Simulation summary

Q: What does r2SCAN give for AuRhS2 (R-3m)?
A: The electron effective mass is 0.35 m_e.

Q: What does HISS give for PtNi3 (R-3m) (+4.5% shear strain between [1-100] and [0001]) (remark: doubtful: the cell isn't fully relaxed)?
A: The calculated band gap is 0.00 eV.

Task: estimate the MACE-MPA-0 (machine-learned potential) result for Sc8Te7S5 (C2).
Answer: V/N 26.7 Å3/atom

Q: What does r2SCAN give for Al2Ru (I4/mmm)?
A: The V/N is 13.7 Å3/atom.

Q: What does r2SCAN+SOC give for IrLaZn (P-6m2) (+1.6% [1-100] uniaxial strain)?
A: The density of states within about 0.2 eV of the Fermi energy is 0.476 states/eV per atom, the Fermi velocity averaged over the Fermi surface is 3.924 10⁵ m/s, the E(ε) − E(0) is -0.108 meV per atom and the uniaxial stress (tension positive) is -0.196 GPa.

Task: estimate the PBEsol result for AgInSc2 (Fm-3m).
Answer: frequency of the lowest Γ-point optical mode (negative values denote imaginary frequencies) 69.99 cm^-1

Task: estimate the r2SCAN result for CuOSeY (P4/nmm) (remark: without LO-TO splitting).
Answer: top zone-centre optical mode 530 cm^-1

Task: estimate the HSE06 result for Br3Cl3Cs2Li4 (I222).
Answer: ω_max(Γ) of the simulation cell 373.9 cm^-1 and excess enthalpy over a mechanical mixture of P-4m2 CsLi2Br3 and P-4m2 CsLi2Cl3 3.910 meV per atom

Q: What does SCAN give for VPd (P4/nmm)?
A: The density of states within about 0.2 eV of the Fermi energy is 0.955 states/eV per atom.

Q: What does LDA give for YZnGa (P63mc) (at 8 GPa)?
A: The density of states within about 0.2 eV of the Fermi energy is 0.149 states/eV per atom.

Q: What does PBEsol give for ordered In0.6Al0.4As0.2Sb0.8 (R3m) (+2% (10-10) biaxial strain)?
A: The strain component in the direction normal to (10-10) is -1.530 %.

Task: estimate the PBEsol result for rhombohedral potassium niobium oxide (+1.5% axial strain along [1-100] at fixed cross-section).
Answer: E(ε) − E(0) 2.027 meV per atom and uniaxial stress (tension positive) 3.286 GPa